Simulation summary

InSb3STeSe4 (space group Cm, no. 8) by HSE06+D3(BJ) (remark: doubtful: it includes the strain energy of another functional's geometry) -> energy relative to the composition-weighted average of InSb<sub>3</sub>STe<sub>5</sub> and InSb<sub>3</sub>SSe<sub>5</sub> in their Cm forms 2.520 meV atom⁻¹
InSb<sub>3</sub>STe<sub>3</sub>Se<sub>2</sub> (space group #8) by optB88-vdW (remark: doubtful: it includes the strain energy of another functional's geometry) -> energy relative to the composition-weighted average of InSb<sub>3</sub>STe<sub>5</sub> and InSb<sub>3</sub>SSe<sub>5</sub> in their Cm forms -12.94 meV atom⁻¹
InSb<sub>3</sub>STe<sub>2</sub>Se<sub>3</sub> (space group #8) by HSE06+D3(BJ) (remark: doubtful: it includes the strain energy of another functional's geometry) -> energy relative to the composition-weighted average of InSb<sub>3</sub>STe<sub>5</sub> and InSb<sub>3</sub>SSe<sub>5</sub> in their Cm forms -1.070 meV atom⁻¹